{"compound": "tetragonal InNaO", "space_group": "P4/mmm", "method": "DFT-PBE", "density of electronic states g(E) within roughly 0.2 eV on either side of the Fermi level [states/eV per atom]": 0.230}
{"compound": "monoclinic ScInAl2N4", "space_group": "P2/m", "system": "-2% biaxial strain in the (001) plane", "method": "PET-OMat-S (machine-learned potential)", "atomic volume [Å³ per atom]": 10.0}
{"compound": "tetragonal LaNbSe4", "space_group": "I41/a", "system": "-2% biaxial strain in the (001) plane", "method": "DFT-PBE", "elastic strain energy [meV/atom]": 5.237, "mean in-plane stress (negative in compression) [GPa]": -1.400}
{"compound": "VOF", "space_group": "P21/c", "system": "+0.5% uniaxial strain along [001]", "method": "CHGNet 0.3.0 (machine-learned potential)", "elastic strain energy [meV/atom]": 0.125, "uniaxial stress (+ tensile, − compressive) [GPa]": 0.694}
{"compound": "tetragonal CsPbFBr2", "space_group": "P4/mmm", "system": "-0.75% uniaxial strain along [110]", "method": "rev-vdW-DF2", "atomic volume [Å³ per atom]": 35.8}
{"compound": "trigonal MgZn3Se4", "space_group": "P3m1", "method": "SevenNet-0 (machine-learned potential)", "remark": "without LO-TO splitting", "top zone-centre optical mode [cm^-1]": 280}
{"compound": "monoclinic Zr3TiO6Te2", "space_group": "Pm", "system": "+1.6% biaxial strain in the (010) plane", "method": "DFT-PBE", "density of electronic states g(E) within roughly 0.4 eV on either side of the Fermi level [states/eV per atom]": 0.157, "elastic strain energy [meV/atom]": 2.696, "mean in-plane stress (negative in compression) [GPa]": 1.746}
{"compound": "tetragonal LuRbTe2", "space_group": "I4/mcm", "method": "vdW-DF-C09", "electron band mass [m_e]": 0.88}